compound & case & theory & remark & Mo 3d5/2 core-electron binding energy (CEBE) from E$_F$ on a scale anchored to one measured line [eV] & E$_B$(Mo 3d5/2) − E$_B$(substrate Mo 3d5/2) [eV] \\
\hline
Mo(110), with half a layer of O in threefold hollows (2×1) & surface Mo atom (bonded to 2 O and 10 Mo, and to C of the adsorbate; 1.2 Å below the adsorbate-free surface's top heavy atom; one of 2 alike) beside reacted Mo(CO)6 (split into C5MoO5 (on Mo and O) and CO (on Mo)), coverage 0.89 per nm² & PBEsol ΔSCF on r2SCAN+rVV10 geometries & its lab check passed, but had no case like this; other products may be lower & 228.14 & 0.25 \\